Computed values

Calculations on an MFM capacitor at V = 0 (film: Pca21 Hf0.5Zr0.5O2 (001), both electrodes: RuO2 (100) with O termination) (8 cation planes thick, ordered alloy, rutile RuO2 strained to fit the film, abrupt single-domain model, polarization counted from cubic fluorite, with 1/2 O added and 1/2 H added for each outermost cation at its top interface, polarized away from the top interface) with spin-polarized r2SCAN+rVV10 on geometries relaxed without spin (remark: not checked against measurements; an energy is sensitive to spin; the film became distorted at an interface; the reference film became distorted at an interface; includes any change in the interface's reconstruction) yield a ΔEOH relative to the stoichiometric interface, O2 and H2 references at 0 K, uncorrected of -0.70 eV per OH added.

With LDA on r2SCAN+rVV10 geometries, we obtain for an MFM capacitor at V = 0 (film: Pca21 HfO2 (001), both electrodes: TiN (111) with Ti termination) (8 cation planes thick, rock-salt TiN strained to fit the film, abrupt single-domain model, polarization counted from cubic fluorite, with 1/2 O added and 1/2 H added for each outermost cation at its top interface, polarized away from the top interface) (remark: not checked against measurements; includes any change in the interface's reconstruction) a ΔEOH relative to the stoichiometric interface, O2 and H2 references at 0 K, uncorrected of -6.31 eV per OH added.